| Formula | Space group | Method | Result |
|---|---|---|---|
| AuTmTe2 | No. 164 | r²SCAN+rVV10 | ρ 9.52 g/cc; energy above the lowest-energy combination of other phases 163 meV atom⁻¹ |
| CrNi6O8 | No. 225 | r²SCAN+U+rVV10 | incompressibility 188 GPa |